With DFT-PBE, we obtain for BiO$_{6}$Sc$_{2}$Ti (R3, No. 146) (+2.4% biaxial strain in the (11-20) plane) a largest spin moment on one atom of 0.921 μB.

Calculations on As$_{3}$Mn$_{4}$Na$_{4}$P (P4mm, No. 99) (+1.6% biaxial strain in the (100) plane) with DFT (LDA) yield a largest spin moment on one atom of 3.738 μB.

Calculations on B$_{2}$CCr$_{4}$Ga (P6$_{3}$/mmc, No. 194) with DFT-PBE yield a largest spin moment on one atom of 0.000 μB.

Calculations on O$_{4}$TaV (Cmc2$_{1}$, No. 36) (at 10 GPa) with DFT (r2SCAN) yield a largest spin moment on one atom of 1.900 μB.

Calculations on MnZnS2 (Cm) (+1.5% biaxial strain in the (001) plane, other dimensions held) with DFT-PBE yield a largest spin moment on one atom of 4.196 μB.

Calculations on Ag$_{2}$CrF$_{5}$ (C2/c, No. 15) with PBE+U yield a largest spin moment on one atom of 2.920 μB.

With DFT (LDA), we obtain for a sheet of CoNiBr4 (+2.25% biaxial strain in its plane) a largest spin moment on one atom of 2.310 μB, an energy relative to the unstrained cell of 7.141 meV/atom and a mean in-plane stress, positive in tension of 1.344 N/m.

Calculations on Ba$_{2}$O$_{6}$SbV (Pm, No. 6) with DFT-PBEsol (remark: doubtful: the k-mesh, or the interpolation on it, may be too coarse) yield a largest spin moment on one atom of 0.378 μB.

With DFT-PBE, we obtain for MoAl2 (Fm-3m) (remark: doubtful) a largest spin moment on one atom of 1.089 μB.

Calculations on HfCr8B12 (Immm) with DFT-PBE yield a largest spin moment on one atom of 0.010 μB.

Calculations on B$_{6}$Co$_{10}$Fe$_{12}$Zn (Fm-3m, No. 225) with DFT-PBE yield a largest spin moment on one atom of 2.170 μB.

With DFT-PBE, we obtain for FeMgO$_{2}$ (Pmmm, No. 47) a largest spin moment on one atom of 3.405 μB.